Calculated properties

Within LAK ΔSCF on r²SCAN geometries, an In atom (with a share of the trapped electrons; neighbours O at 2.10, 2.12 and 2.15 Å; nearest metal Ga at 3.12 Å; 1.69 Å from the defect) at an O vacancy (charge 0; the missing O was bonded to 3 In and 1 Ga; nearest metals In at 1.7 Å, In at 2.2 Å, Ga at 2.2 Å, In at 2.3 Å and Ga at 3.5 Å) in amorphous InGaZnO$_4$ (remark: not checked against measurements; a learned potential made the glass; it may ionize in a larger cell) is found to have an In 3d core-level shift (CLS) from the mean In binding energy in the pristine film of -0.79 eV.

Within r²SCAN ΔSCF, a Sn dopant on an In site (SnIn) in bixbyite In$_2$O$_3$ (Ia$\bar{3}$) (charge +1, on the In site with 6 O at 2.18 Å, atom: In with 6 O at 2.12 to 2.27 Å, 3.4 Å from the defect) (remark: such values missed their lab check, which had only other elements) is found to have an In 3d core-level shift relative to the same site in the perfect crystal of 0.44 eV, an In 3d BE shift referenced to the mean over In sites in the pristine host of 0.45 eV, an In 3d BE shift due to initial-state effects, relative to the same lattice site in the pristine bulk of 0.43 eV and a final-state contribution to the In 3d core-level shift relative to the same site in the perfect crystal of 0.01 eV.